First-principles data

compound, space group, system, functional, remark, mean electron mass [m_e]
GaAl3N4, I-42m, (100)-plane biaxial strain: -3%, PBE, doubtful, 0.39
T2-MgAl2C2, P-3m1, uniaxially strained by +2% along [11-20], PBEsol, -, 0.36